Computed values

r²SCAN gives monoclinic AgGaSeS (No. 9) a compression modulus of 61 GPa.

r²SCAN predicts that orthorhombic YPd3O6 (No. 65) has a closest Pd–O contact distance of 1.97 Å and a closest Y–O contact distance of 2.29 Å.

r2SCAN+rVV10 shifted to the HSE06 gap gives cubic K2CuRhBr6 (No. 225) a refractive index n (λ → ∞) of 2.65, an electronic part of the relative permittivity (ε_el) of 7.01, a real refractive index (589 nm) of 3.94, a threshold energy for direct absorption of 1 per micrometer of 1.98 eV, a calculated absorption threshold measured from the band-gap energy of 0.97 eV and a threshold energy for direct absorption of 10 per micrometer of 2.19 eV.

HSE predicts that tetragonal CrTiVO6 (No. 102) has a calculated lowest direct bandgap of 1.93 eV.

r2SCAN shifted to the HSE06 gap gives AlMoSbO6 (P-31c) a refractive index n (λ → ∞) of 2.17, an electronic part of the relative permittivity (ε_el) of 4.72, a real refractive index (589 nm) of 2.33, an optical anisotropy Δn in the long-wavelength limit of 0.038, a birefringence (λ = 589 nm) of 0.104 and a threshold energy for direct absorption of 1 per micrometer of 2.00 eV.

HSE predicts that orthorhombic IrSbS (No. 61) has a calculated lowest direct bandgap of 2.17 eV, a calculated band gap with SOC of 2.07 eV and a calculated direct gap E_g,dir with spin-orbit coupling included of 2.15 eV.

r2SCAN+U predicts that monoclinic FeO (No. 12) has an average Bader charge of Fe of 1.42 e and an average Bader charge of O of -1.42 e.

r²SCAN predicts that orthorhombic Mn2Pt5Ga (No. 55) has a magnitude of m_s(Mn) with SOC of 4.08 Bohr magnetons.

r²SCAN predicts that Rh2FeSi (Cmcm) has a magnetisation μ_0M of 0.89 T and a spin polarization at the Fermi level of -33 %.

r2SCAN+U gives rhombohedral Fr4CdNi3F12 (No. 166) a convex hull distance ΔE_hull of 0.0 meV atom⁻¹, a theoretical density of 6.76 g cm⁻³ and a formation energy per atom including spin-orbit coupling of -2.616 eV per atom.

r2SCAN+U gives CuPd3O6 (P1) a convex hull distance ΔE_hull of 102 meV atom⁻¹ and a theoretical density of 7.05 g cm⁻³.

r2SCAN+rVV10 gives AuHI (Fmmm) a splitting of the top two valence bands of 0.71 eV.